Compound, Case, Method, Remark, Result
EtOH adsorbed on amorphous Ta2O5 with 4.7 OH per nm², "coverage 0.79 per nm², intact", HSE06-D3//r²SCAN+rVV10, "not checked against measurements; one small patch, and a learned potential made the glass; the surface is metastable, as it has a lower form", ΔE_ads (negative means binding) -0.95 eV
Ru(Me-amd)2(CO)2 adsorbed on Ru(0001) precovered with 7.5 O per nm², "1.59 nm² cell, Me-amd: N,N'-dimethylacetamidinate", RPBE//rev-vdW-DF2, the same calculation in rev-vdW-DF2 missed its lab check on clean surfaces, binding energy to the surface (negative if bound) 0.90 eV; adsorption energy difference from the bare surface (positive if weaker) 1.68 eV
O3 adsorbed on Ir(211) already carrying 9.1 O adatoms per square nanometre, 1.09 nm² cell, optB88-vdW//rev-vdW-DF2, "the same calculation in rev-vdW-DF2 missed its lab check on clean surfaces; the layer rearranges into a higher form than its reference, and a lower one may exist; an adsorbed state may be short-lived; it may split as it lands; the layer has a lower arrangement that the search missed; the search may have missed a lower arrangement of the layer", binding energy to the surface (negative if bound) -1.21 eV
adsorbed diethylzinc on clean ZrN(100), "coverage 0.73 per nm², intact", vdW-DF2, the same calculation in r2SCAN+rVV10 missed its lab check, ΔE_ads (negative means binding) -0.85 eV
"SiH3CH3 adsorbed on (112)-oriented, Si-terminated tetragonal WSi2 after prior adsorption of 16.9 F atoms/nm²", 1.24 nm² cell, rev-vdW-DF2, this method missed its lab check on clean surfaces; the surface itself rearranges; the layer rearranges into a lower form than its reference; the layer has a lower arrangement that the search missed; may include a further rebuilding of the surface, binding energy to the surface (negative if bound) -0.31 eV; adsorption energy difference from the bare surface (positive if weaker) 0.00 eV
Ti(C6H6)2 on Si-terminated C54 TiSi2(111) with preadsorbed CH3 (7.7 nm⁻²), 1.82 nm² cell, optB88-vdW//rev-vdW-DF2, the same calculation in rev-vdW-DF2 missed its lab check on clean surfaces; the surface itself rearranges, binding energy to the surface (negative if bound) -0.74 eV
"WF6 adsorbed on hydroxylated α-Al2O3(1-102), with 4.1 terminal OH and 4.1 bridging OH per nm²", "coverage 0.82 per nm², intact", rev-vdW-DF2//r²SCAN+rVV10, not checked against measurements; a bond of the surface opens, ΔE_ads (negative means binding) -2.10 eV
"Ti(NMe2)4 adsorbed on GaN(0001), with OH on three in four of the top Ga atoms and H2O on the rest", "coverage 0.95 per nm², intact", r²SCAN+rVV10, "not checked against measurements; the slab has an unscreened polarization field; the surface is metastable, as it has a lower form; at best metastable, as a reacted form is lower in r2SCAN+rVV10", ΔE_ads (negative means binding) -0.81 eV
single Cl atom bound to the Al/Co-terminated CoAl(110) slab already bearing 6.6 H adatoms per nm², 0.91 nm² cell, RPBE//rev-vdW-DF2, the same calculation in rev-vdW-DF2 missed its lab check on clean surfaces, binding energy to the surface (negative if bound) -3.07 eV; adsorption energy difference from the bare surface (positive if weaker) 0.17 eV
"Si2H6* on Cl-precovered Ni-terminated δ-Ni2Si(100) (cell axes ordered b < a < c, 5.7 Cl per nm²)", 1.05 nm² cell, optB88-vdW//rev-vdW-DF2, "the same calculation in rev-vdW-DF2 missed its lab check on clean surfaces; the layer rearranges into a higher form than its reference, and a lower one may exist; it may split as it lands", binding energy to the surface (negative if bound) -1.46 eV; adsorption energy difference from the bare surface (positive if weaker) 1.25 eV
SiH3(NiPr2) adsorbed on bare Cu2O(111), "coverage 0.81 per nm², intact", rev-vdW-DF2//r²SCAN+rVV10, "not checked against measurements; at best metastable, as a reacted form is lower in r2SCAN+rVV10", ΔE_ads (negative means binding) -1.14 eV
adsorbed Al(C2H5)3 on Al-terminated RuAl(100) carrying 11.2 pre-adsorbed F per nm², 1.07 nm² cell, r²SCAN+rVV10//rev-vdW-DF2, "the same calculation in rev-vdW-DF2 missed its lab check on clean surfaces; the layer rearranges into a higher form than its reference, and a lower one may exist; it may split as it lands", binding energy to the surface (negative if bound) -1.58 eV
Si2Cl6 on the fluorinated rutile TiO2(110) surface carrying 5.2 terminal and 5.2 bridging F atoms per nm², "coverage 0.87 per nm², intact", ωB97M-V//r²SCAN+rVV10, "not checked against measurements; depends on the slab's thickness; the surface is metastable, as it has a lower form; at best metastable, as a reacted form is lower in r2SCAN+rVV10", ΔE_ads (negative means binding) -0.58 eV
AlCl3 adsorbed on Al-terminated γ-TiAl(110) precovered with 4.4 N(CH3)2 per nm², 1.37 nm² cell, optB88-vdW//rev-vdW-DF2, "the same calculation in rev-vdW-DF2 missed its lab check on clean surfaces; the surface itself rearranges; the layer rearranges into a higher form than its reference, and a lower one may exist", binding energy to the surface (negative if bound) -1.16 eV
RhCl3 adsorbed on Rh(111) precovered with 23.8 B per nm², 1.01 nm² cell, optB88-vdW//rev-vdW-DF2, the same calculation in rev-vdW-DF2 missed its lab check on clean surfaces; the surface itself rearranges; the layer rearranges into a lower form than its reference; an adsorbed state may be short-lived; it may split as it lands; the layer has a lower arrangement that the search missed, binding energy to the surface (negative if bound) -5.51 eV
SiHCl3 adsorbed on Si-terminated PtSi(011) (axes b < a < c) precovered with 3.8 CH3 per nm², 1.58 nm² cell, r²SCAN+rVV10//rev-vdW-DF2, the same calculation in rev-vdW-DF2 missed its lab check on clean surfaces, binding energy to the surface (negative if bound) -0.51 eV; adsorption energy difference from the bare surface (positive if weaker) -0.09 eV
HI adsorbed on Si-terminated Mo3Si(110) precovered with 6.7 I per nm², 1.35 nm² cell, optB88-vdW//rev-vdW-DF2, the same calculation in rev-vdW-DF2 missed its lab check on clean surfaces, binding energy to the surface (negative if bound) -0.34 eV
Al-terminated NiAl(100) with adsorbed CpH, -, r²SCAN+rVV10//rev-vdW-DF2, the same calculation in rev-vdW-DF2 missed its lab check, binding energy to the surface (negative if bound) -2.81 eV; formation energy relative to CH4(g) and H2(g) 3.95 eV
"B2H6 adsorbed on Si(111), with one Cl on each top Si atom", "coverage 0.87 per nm², intact", r²SCAN+rVV10, not checked against measurements, ΔE_ads (negative means binding) -0.19 eV
CO2 on a fluorinated bixbyite Y2O3(111) slab with 3.1 F in bridging sites per nm², "coverage 0.52 per nm², intact", RPBE-D3//r²SCAN+rVV10, not checked against measurements, ΔE_ads (negative means binding) -0.55 eV
Al(N(CH3)2)3 adsorbed on Al-terminated D023-ZrAl3(110), -, r²SCAN+rVV10//rev-vdW-DF2, the same calculation in rev-vdW-DF2 missed its lab check, "binding energy to the surface (negative if bound) -3.07 eV; ΔE_form (ref. Al(s), CH4(g), NH3(g), H2(g)) 2.65 eV"
single Cl atom on RhAl(110) (Al/Rh termination) with 5.9 preadsorbed AlCl per nm², 1.01 nm² cell, optB88-vdW//rev-vdW-DF2, the same calculation in rev-vdW-DF2 missed its lab check on clean surfaces; an adsorbed state may be short-lived, binding energy to the surface (negative if bound) -2.98 eV; adsorption energy difference from the bare surface (positive if weaker) 0.53 eV
BCl3 on Ge(110) terminated by one H atom per surface Ge atom, "coverage 0.74 per nm², intact", ωB97M-V//r²SCAN+rVV10, not checked against measurements, ΔE_ads (negative means binding) -0.33 eV
Si2H6 adsorbed on Mo(321) already carrying 10.8 F adatoms per square nanometre, 1.11 nm² cell, RPBE//rev-vdW-DF2, the same calculation in rev-vdW-DF2 missed its lab check on clean surfaces; an adsorbate has partly split; an adsorbed state may be short-lived; it may split as it lands, binding energy to the surface (negative if bound) 0.33 eV; adsorption energy difference from the bare surface (positive if weaker) 2.20 eV